DFT results

HSE06-D3(BJ) on r²SCAN+rVV10 geometries gives one CO molecule on free-standing monolayer h-BN with a 13-atom hole (the three rings about one B) whose 9 rim atoms each carry one H (in its physisorption well) a calculated gap between the filled and empty levels at Γ (in a periodic sheet of 92 atoms) of 4.38 eV.